Calculated properties

ωB97M-V//ωB97X-D3(BJ) gives the gas-phase abstraction reaction between Co(acac)2 and CH3 producing Co(CH3C(O)CHC(CH2)O)(acac) plus CH4 (acac: acetylacetonate) (remark: this method missed its lab check on activation energies) an activation enthalpy at 298 K (from separated reactants, quintet path) of 39.9 kJ/mol.
PBE0-D3(BJ)//ωB97X-D3(BJ) predicts that the gas-phase reaction Ti(CH3O)F3 + CH3OH → Ti(CH3O)2F2 + HF (remark: the same calculation in ωB97M-V missed its lab check on activation energies; the saddle lies below the separated products) has an enthalpy of the singlet transition state relative to the separated reactants at 298 K of 16.7 kJ mol⁻¹.
r2SCAN-D4//ωB97X-D3(BJ) predicts that the vapor-phase conversion of MoO2F2 and SiCl4 into MoO2ClF and SiCl3F by exchange of ligands (remark: not checked against measurements) has an enthalpy of the singlet transition state relative to the separated reactants at 298 K of 61.3 kJ mol⁻¹.
CCSD(T)//ωB97X-D3(BJ) predicts that the gas-phase protolysis SiH2Cl2 + HBr → SiH2BrCl + HCl (remark: the same calculation in ωB97M-V missed its lab check on activation energies; its basis overbinds saddles with such heavy atoms, so the barrier is probably too low) has an enthalpy of the singlet transition state relative to the separated reactants at 298 K of 149.9 kJ mol⁻¹.
CCSD(T)//ωB97X-D3(BJ) predicts that the gas-phase reaction W(OH)2Cl4 + H2O → W(OH)3Cl3 + HCl (remark: the same calculation in ωB97M-V missed its lab check on activation energies; its basis overbinds saddles with such heavy atoms, so the barrier is probably too low) has an enthalpy of the singlet transition state relative to the separated reactants at 298 K of 62.8 kJ mol⁻¹.
r2SCAN-D4//ωB97X-D3(BJ) gives oxygen atom transfer between MoBr4 and N2O to give MoOBr4 and N2 in the gas phase (remark: the same calculation in ωB97M-V missed its lab check on activation energies; spin-contaminated; a far lower saddle may exist) an enthalpy of the singlet transition state relative to the separated reactants at 298 K of 100.0 kJ mol⁻¹.
CCSD(T)//ωB97X-D3(BJ) gives the gas-phase protolysis MoF5I + HI → MoF4I2 + HF (remark: the same calculation in ωB97M-V missed its lab check on activation energies; its basis overbinds saddles with such heavy atoms, so the barrier is probably too low) an enthalpy of the singlet transition state relative to the separated reactants at 298 K of 82.2 kJ mol⁻¹.
ωB97M-V//ωB97X-D3(BJ) gives the gas-phase abstraction Ru(acac)3 + CH3 → Ru(CH3C(O)CHC(CH2)O)(acac)2 + CH4 (acac: acetylacetonate) (remark: this method missed its lab check on activation energies) an activation enthalpy ΔH‡ at 298 K for the triplet pathway from isolated reactants of 35.7 kJ mol⁻¹.
r2SCAN-D4//ωB97X-D3(BJ) gives the oxidative addition reaction CuI + CH4 → CuH(CH3)I in the gas phase (remark: the same calculation in ωB97M-V missed its lab check on activation energies) an activation enthalpy ΔH‡ at 298 K for the triplet pathway from isolated reactants of 276.2 kJ mol⁻¹.
PBE0-D3(BJ)//ωB97X-D3(BJ) predicts that the gas-phase reaction WOFI3 + HI → WOI4 + HF (remark: the same calculation in ωB97M-V missed its lab check on activation energies) has an enthalpy of the singlet transition state relative to the separated reactants at 298 K of 40.5 kJ mol⁻¹.
ωB97M-V//ωB97X-D3(BJ) predicts that the vapor-phase conversion of BCl2CH2CH3 and Zn(C2H5)2 into BCl(CH2CH3)2 and Zn(C2H5)Cl by exchange of ligands (remark: not checked against measurements) has an enthalpy of the singlet transition state relative to the separated reactants at 298 K of 6.0 kJ mol⁻¹.
ωB97M-V//ωB97X-D3(BJ) predicts that the vapor-phase conversion of SiH2I2 and SnCl4 into SiHClI2 and SnHCl3 by exchange of ligands (remark: not checked against measurements) has an enthalpy of the singlet transition state relative to the separated reactants at 298 K of 125.5 kJ mol⁻¹.